First-principles data

At the LDA level, Ca2SiSe2S2 (space group Cc, No. 9) (remark: doubtful: it includes the strain energy of another functional's geometry) shows an E_mix (ref. Ca2SiS4 and Ca2SiSe4, both Ama2) of -5.07 meV atom⁻¹.